Simulation summary

## Si7Ge2Sn5 [R3m], at 3 GPa
r2SCAN results
(V − V_0)/V_0: -3.982 %

## BaCeCo₂O₆ [P4/mmm], at 6 gigapascals
PBEsol results
(V − V_0)/V_0: -3.527 %